DFT results

Q: What does PBE0-D3(BJ)//ωB97X-D3(BJ) give for the reactant complex (RC) of the oxidative addition Ni(PF3)3(g) + Si2H6(g) → Ni(SiH3)2(PF3)3(g) (singlet) (remark: not checked against measurements)?
A: The ΔH(298 K) relative to separated reactants is -80.4 kJ mol⁻¹.

Task: estimate the ωB97M-V//ωB97X-D3(BJ) result for the gas-phase addition WOCl4 + HI → W(OH)Cl4I (remark: not checked against measurements).
Answer: enthalpy barrier at 298 K with respect to the free reactants on the singlet potential energy surface 107.3 kJ mol⁻¹